a lone Y adatom on bare anatase TiO2(101) was studied in HSE06//r²SCAN+rVV10 (remark: the same calculation in r2SCAN+rVV10 missed its lab check on barriers; the adatom is metastable, as it's lower once it enters or rearranges the surface; it may sink or react before it hops; the saddle lies beneath the surface; the program warned about an electronic state), where its adatom migration barrier for hopping in the second most favorable direction equals 2.685 eV.